Task: estimate the r2SCAN meta-GGA result for Al2CoIr2FeNb2 (P-4m2).
Answer: net magnetization 0.37 Bohr magnetons per atom

Q: What does DFT (PBEsol) give for Fe3Si (Fm-3m)?
A: The net magnetization is 1.17 Bohr magnetons per atom.
In experiments on it, the saturation moment per atom is 1.15 μB (D0_3, polycrystal, 300 K, MPMS magnetometry).